Calculated properties

Calculations on the reaction BCl* → B* + Cl* (decomposition of an adsorbed fragment; the group's Cl moves to a surface Ge atom that is bonded to its site) bridging neighbouring atoms of two dimers in one row (Si and Si) on otherwise clean Si0.5Ge0.5(001)-(2×1) coherently strained to Si (−2.0% strain) (periodic surface cell, 2.36 nm²) with RPBE//r2SCAN+rVV10 (remark: r2SCAN+rVV10 missed its lab check on barriers; a state with two lone dangling bonds may have a lower, spin-polarized form; one random arrangement of the alloy; the reference surface relaxed to a lower form) yield an activation barrier of 1.29 eV and a reverse barrier of 0.92 eV.

Calculations on OH adsorbed on the clean α-Al2O3(1-102) surface (molecular adsorbate, areal density 0.82 nm⁻²) with RPBE-D3//r2SCAN+rVV10 (remark: not checked against measurements; the gap nearly closes, so it's sensitive to the cell and method) yield an adsorption energy (negative if bound) of -1.74 eV.

With r2SCAN meta-GGA, we obtain for interstitial O near the interface of amorphous HfO2 on amorphous Al2O3 (1.9 Å into the amorphous Al2O3 from interface 1, bonded to 1 Al + 2 Hf at charge +2, bonded to 2 Al + 1 Hf at charge -2) (remark: one site in one model; shallow levels aren't counted; the defect moves or rebonds away from this site; its depth differs with its charge) a stable charge with the Fermi level at the VBM of amorphous HfO2 of 2 e and a stable charge with the Fermi level at the CBM of amorphous HfO2 of -2 e.

Calculations on the step along [001] on the (110) surface of Ir [Fm-3m] (unreconstructed, one layer high, from the vicinal (210) surface with terraces 4.1 Å wide) with r2SCAN+rVV10 on rescaled PBEsol geometries (remark: rough, as it depends on the slab's thickness; such dipoles came out smaller than the few measured ones) yield a step dipole moment per period (positive if it lowers the work function) of -0.036 D.

With r2SCAN meta-GGA, we obtain for the tungsten vacancy at the silicon/tungsten-terminated (103) face of WSi2 in the C11b structure (surface reconstruction not considered) (remark: this method missed its lab check on pure metals' adatoms; a lower path may exist; may not be converged with the cell's size; uses lower magnetic states in which it wasn't relaxed; this ideal face wouldn't be stable in equilibrium) a migration barrier (along [010]) of 2.84 eV.

With HSEsol, we obtain for Mg on Ga's site next to a vacancy of As in zinc-blende GaAs [F-43m] (in its lowest form at each charge) a lowest principal value of the elastic dipole (positive if it expands the crystal) (charge -1, Fermi level at the valence band top) of -12.5 eV, a middle principal value of the elastic dipole (positive if it expands the crystal) (charge -1, Fermi level at the valence band top) of -10.8 eV and a highest principal value of the elastic dipole (positive if it expands the crystal) (charge -1, Fermi level at the valence band top) of -2.7 eV.

Calculations on a Cl-on-O substitution paired with a missing O atom in baddeleyite (zirconia) (charge +2, spin 1/2, on the O site with 3 Zr at a mean 2.09 Å and the O site with 3 Zr at a mean 2.09 Å, about C1 symmetry, nucleus: Zr with 5 O at 2.02 to 2.14 Å and 1 Cl at 2.43 Å, 3.61 Å from the atom with the most spin) with HSE06 hybrid DFT (remark: not checked against measurements; the sign means little, as η is near 1) yield a quadrupole coupling eQVzz/h of ⁹¹Zr of 52.2 MHz and a field-gradient asymmetry η of 0.93.

Calculations on a surface O atom (bonded to Si, and to W of the adsorbate; 0.3 Å below the adsorbate-free surface's top heavy atom) beside the adsorbed product of the step O-WCl4* + AlHMe2 → O-WHCl3* + AlMe2Cl (earlier: WCl5 binds at O-H and loses Cl as HCl) on hydroxylated α-cristobalite SiO2(101) (single silanols, 4.9 OH/nm²) (coverage 0.61 × 10¹⁴ cm⁻²) with HSE06 ΔSCF on r2SCAN+rVV10 geometries (remark: its lab check passed, but had no case like this; the product may have lower forms) yield a core-level O 1s binding energy (from the vacuum level of the adsorbate-free surface, calibrated to one measured line) of 537.82 eV and a core-level O 1s binding-energy shift (relative to the substrate's own line) of -0.13 eV.

Calculations on GeO2/Ge(110) interface with a nearby oxygen vacancy (d = 5.2 Å from interface 1 into a-GeO2, local coordination 2 × Ge) with r2SCAN meta-GGA (remark: one site in one model; one charge is only metastable; a charge may be bound only by the small cell; the same calculation in HSE06 missed its lab check) yield a transition level above valence band of Ge (0/-2) of 0.56 eV.

Calculations on a Ta-on-Hf substitution in polar orthorhombic hafnium oxide [Pca2_1] (charge 0, spin 1/2, about C1 symmetry, nucleus: Hf with 7 O at 2.04 to 2.25 Å, 3.52 Å from the atom with the most spin) with HSE06 hybrid DFT (remark: hardly checked against measurements for such a metal; the electron may be partly the host's own; the isotropic part lacks core polarization) yield a principal ¹⁷⁷Hf hyperfine value (smallest in size) of 10.4 MHz, a principal ¹⁷⁷Hf hyperfine value (middle in size) of 11.1 MHz and a principal ¹⁷⁷Hf hyperfine value (largest in size) of 11.6 MHz.

Calculations on Ni diffusion within the Σ5 symmetric tilt grain boundary with (310) boundary plane and [001] tilt axis in fcc Rh with r2SCAN meta-GGA (remark: this method missed its lab check; may depend on the cell's width) yield an activation energy including any defect formation (along [1-30]) of 1.53 eV, an activation energy in the easiest direction minus the bulk's of -2.01 eV and an activation energy in the easiest direction minus the bulk's, plus the segregation energy of -2.16 eV.

Calculations on the reaction of H3O⁺(aq) with the low-k SiOCH model cluster Si(OH)3-CH3 that hydrolyzes the Si–C bond (1 further explicit water, etchant at 1 mol/L, dissociative path) with PBE0-D3(BJ)/SMD//B3LYP-D4 (remark: this method missed its lab check; in ωB97M-V/SMD it lies below a neighboring minimum, so is no barrier from that side; with so few waters the separated reactants lie too high, so the etchant seems too reactive) yield a Gibbs energy of the second transition state relative to the separated reactants (H transfer, 25 °C) of 130.0 kJ/mol.

Calculations on a Hf-on-Y substitution paired with interstitial H in cubic yttrium oxide [Ia-3] (charge -1, spin 1/2, on the Y site with 6 O at a mean 2.28 Å, about C1 symmetry, nucleus: Y with 6 O at 2.23 to 2.45 Å, with the most spin) with HSE06 hybrid DFT yield a net spin on the atom (in its Voronoi cell) of 0.168 electrons, a net s spin on the atom (in its PAW sphere) of 0.008 electrons, a net p spin on the atom (in its PAW sphere) of 0.028 electrons, a net d spin on the atom (in its PAW sphere) of 0.072 electrons and a net f spin on the atom (in its PAW sphere) of 0.005 electrons.

Calculations on a single Ta adatom on Pd(111) with RPBE (remark: the same calculation in r2SCAN+rVV10 missed its lab check on barriers; the program warned about an electronic state; the slab's magnetism may be an artefact) yield a hopping diffusion barrier in the easiest direction of 0.096 eV.

With RPBE//rev-vdW-DF2, we obtain for I abstraction from adsorbed SiI3N(C(CH3)(NCH3))(CH3), giving SiI2N(C(CH3)(NCH3))(CH3)* and I*, on Ni/Si-terminated NiSi(010) (axes b < a < c) (remark: a lower, chelated state may have been missed; may include a sideways shift of the top layer, which this method favours) an activation barrier from the adsorbed reactant of 0.57 eV.

Calculations on the intermediate in the aqueous oxidation of the Si-H bond of SiH3-H by H2O2 with F⁻ (3 further explicit waters, etchant at 1 mol/L, its parts already together, multistep oxidation; at this point: adduct) with ωB97M-V/SMD//B3LYP-D4 yield a Si-H Wiberg bond order (bond to the leaving group) of 0.90, an intrinsic atomic orbital charge on the central Si of 0.64 e, an intrinsic atomic orbital charge on the leaving H of -0.19 e and a Si-O Wiberg bond order (new bond) of 0.27.

With r2SCAN meta-GGA, we obtain for a Zn atom (bonded to 4 O; 3.59 Å from the defect) at an O vacancy (charge +2; the missing O was bonded to 3 In and 1 Ga; nearest metals In at 2.2 Å, In at 2.3 Å, In at 2.5 Å, Ga at 2.6 Å and Ga at 3.1 Å) in a-InGaZnO (In:Ga:Zn = 2:1:3) (remark: not checked against measurements; a learned potential made the glass; without the cell's charged background, about 0.2 eV higher per unit of positive charge; with the core hole its sign may differ) an initial-state Zn 1s binding-energy shift (relative to its element's mean in the defect-free film) of -0.12 eV and an initial-state Zn 1s binding-energy shift (relative to the same atom without the defect) of -0.03 eV.

With LAK on r2SCAN geometries, we obtain for an In atom (bonded to 5 O; to 6 O without the defect; 2.57 Å from the defect) at an O vacancy holding one H (charge -1; as H on metal; the missing O was bonded to 1 In, 1 Ga and 1 Zn; nearest metals Ga at 1.8 Å, Zn at 2.5 Å, In at 2.6 Å, Zn at 3.0 Å and In at 3.5 Å) in a-InGaZnO (In:Ga:Zn = 4:2:3) (remark: such values missed their lab check, which had only other elements; a learned potential made the glass; it may ionize in a larger cell; metals trap two of the electrons, and in HSE06 such forms are almost never as stable as charge +1) a quadrupole coupling C_Q of ¹¹⁵In of -183 MHz.

Calculations on the ligand transfer F* + SiCl2(CH3)2 → Cl* + SiFCl(CH3)2, which hands Cl to a top Zr atom (originally bonded to 6 F) on amorphous ZrF4 model (1.39 nm^2 surface supercell) with r2SCAN+rVV10 (remark: one site of one small amorphous model) yield a length of the new Cl-Zr bond in the product of 2.32 Å.

With PBEsol ΔSCF on r2SCAN+rVV10 geometries, we obtain for a Si atom (in H3NSi3; bonded to H and N, and to 3 Pt of the surface; one of 3 alike) of reacted trisilylamine (split into H3NSi3 (on Pt) and 6 × H (on Pt)) on Pt(111) (clean surface) (coverage 0.94 × 10¹⁴ cm⁻²) (remark: not checked against measurements; other products may be lower) a core-level Si 2p3/2 binding-energy shift (relative to Si bonded to 3 H and N in gaseous SiH3(NSi2H6), after adding the adsorbate-free surface's work function) of -1.07 eV.

With HSE06 ΔSCF, we obtain for an In atom (bonded to 7 O at 2.19 to 2.47 Å; bonded to the added O; 5.4 Å into the amorphous InGa3Zn2O8 from the other interface) at interstitial O (charge -2; 6.5 Å into the amorphous InGa3Zn2O8 from the interface) in a stack of amorphous Al2O3 on amorphous InGa3Zn2O8 (remark: atoms' shifts narrowly missed their lab check; one small model of the interface; includes a wider rearrangement of the stack; atoms move off their sites) a core-level In 3d binding-energy shift (relative to the mean line inside the amorphous InGa3Zn2O8 without the defect) of -0.35 eV.

With ωB97M-V/C-PCM//B3LYP-D4, we obtain for OH⁻ attack on a SiF3-NHSi(CH3)3 cluster representing SiCN with Si–N bond rupture in aqueous medium (explicit solvation by 3 further H2O, 1 mol dm⁻³ etchant, by an associative mechanism) (remark: this method missed its lab check; the change with temperature is unreliable; another path, with a much lower barrier, may be taken instead; ωB97M-V's Si-N barriers are far below those from measured etch rates) a log10 of the Eyring rate per bond in s⁻¹ (80 °C, 1 mol/L of etchant) of 4.8.

With r2SCAN meta-GGA, we obtain for a Sn-on-S substitution in ordered ZnSe0.25S0.75 [P-43m] (alloy with an ordered atomic arrangement) (remark: the spin is unsure) a unpaired electrons (charge +4) of 0.0, a unpaired electrons (charge +2) of 0.0, a unpaired electrons (charge 0) of 2, a unpaired electrons (charge -1) of 1, a unpaired electrons (charge -2) of 0.0 and a local moment on the Sn atom (charge 0, in its PAW sphere) of 0.56 μB.

With harmonic transition-state theory on rev-vdW-DF2, we obtain for the reaction Mo(PhEt)2* + O* → Mo(PhEt)* + cyclo[C(CH2CH3)(O)CHCHCHCHCH]* on Mo(110) precovered with 9.1 O per nm² (1.75 nm² cell, PhEt: ethylbenzene) (remark: this method missed its lab check on clean surfaces' barriers; includes a transfer of charge that depends on the cell, and is probably overstated; the path may rise further; only an estimate, as no saddle converged; may be too fast, as any rise to the separated fragments isn't counted) a log10 of the forward rate constant in s⁻¹ (200 °C, per site at unit coverages) of -4.0, a log10 of the forward rate constant in s⁻¹ (300 °C, per site at unit coverages) of -1.1 and a log10 of the forward rate constant in s⁻¹ (400 °C, per site at unit coverages) of 0.8.

With HSE06 ΔSCF on r2SCAN geometries, we obtain for a Zn atom (neighbours O at 1.84, 1.84 and 1.89 Å; nearest metal Zn at 2.90 Å; 2.14 Å from the defect) at an O vacancy (charge +2; the missing O was bonded to 2 In and 2 Zn; nearest metals Zn at 2.1 Å, Zn at 2.5 Å, In at 2.5 Å, Zn at 2.9 Å and In at 2.9 Å) in a-InZnO (In:Zn = 1:3) (remark: not checked against measurements; a learned potential made the glass; includes a lasting rearrangement of the glass; without the cell's charged background, about 0.2 eV higher per unit of positive charge) a core-level Zn 2p binding-energy shift (relative to its element's mean in the defect-free film) of 0.75 eV.

Calculations on a surface W atom (bonded to 2 O and 10 W, and to N of the adsorbate; 1.0 Å below the adsorbate-free surface's top heavy atom) beside the adsorbed product of the step Ti(NMe2)4 → Ti(NMe2)3* + NMe2* on W(110)-(2×1)-O (θ = 1/2, 3-fold hollow sites) (coverage 0.88 × 10¹⁴ cm⁻²) with PBEsol ΔSCF on r2SCAN+rVV10 geometries (remark: its lab check passed, but had no case like this; the product may have lower forms) yield a core-level W 4f7/2 binding energy (from the Fermi level, calibrated to one measured line) of 31.87 eV and a core-level W 4f7/2 binding-energy shift (relative to the substrate's own line) of 0.48 eV.

Calculations on Ga randomly substituted for Al in copper dialuminide (CuAl2) [I4/mcm] (6.2 defects per 100 lattice sites, i.e. 9% of the Al sublattice) with r2SCAN on PBEsol geometries yield a density of states at the Fermi level of 0.31 states/(eV atom).

Calculations on ferroelectric orthorhombic (Pca2_1) Hf0.5Zr0.5O2(001) sandwiched between ZrN(110) electrodes under short-circuit conditions (abrupt monodomain MFM stack, ordered alloy of 8 cation layers, rs-ZrN strained to the ferroelectric's lattice, P with respect to cubic fluorite) with r2SCAN+rVV10 (remark: not checked against measurements) yield a lower principal strain of the electrode to fit the film (positive if tensile) of -6.4 % and a higher principal strain of the electrode to fit the film (positive if tensile) of -4.7 %.

With HSE06 hybrid DFT, we obtain for an O vacancy with 2 Al in place of 2 Hf beside it near the interface of monoclinic HfO2(001) on amorphous SiO2 (0.2 Å into the monoclinic HfO2 from interface 1) (remark: one site in one model) a net spin moment (charge state +1) of 1 μB and a largest Hirshfeld spin of one atom, on O (charge state +1) of 0.77 μB.

Calculations on the reaction H2Se(g) → SeH* + H* (dissociative adsorption; SeH goes to the Ge adatom and H to the Ge rest atom) at an adatom and the nearest rest atom (bare Ge and bare Ge) on clean adatom-covered Ge(111)-(2×2) surface (periodic surface cell, 1.66 nm²) with HSE06-D3(BJ)//r2SCAN+rVV10 (remark: r2SCAN+rVV10 missed its lab check on barriers) yield an activation barrier (from the adsorbed state) of 0.11 eV, a transition-state energy (relative to the separated reactants) of -0.35 eV, a reverse barrier of 1.12 eV and an overall barrier (largest rise from any state to a later one) of 0.11 eV.

Calculations on SiH3Cl adsorbed on the ScSi (010) face terminated by scandium and silicon (c axis shortest, b axis longest) with RPBE//rev-vdW-DF2 (remark: the same calculation in rev-vdW-DF2 missed its lab check; some starts fell apart, so it may be short-lived) yield an adsorption energy (negative if bound) of -0.63 eV and a formation energy (against SiH4(g), HCl(g) and H2(g)) of -1.32 eV.

With HSE06 hybrid DFT, we obtain for Cd on Ga's site next to Cd on Ga's site in zinc-blende GaP [F-43m] (charge -1, spin 1/2, about C2v symmetry, nucleus: P with 2 Ga at 2.30 Å and 2 Cd at 2.52 Å, with the most spin) (remark: the isotropic part lacks core polarization) a principal ³¹P hyperfine value (smallest in size) of -55.6 MHz, a principal ³¹P hyperfine value (middle in size) of -57.5 MHz and a principal ³¹P hyperfine value (largest in size) of 333 MHz.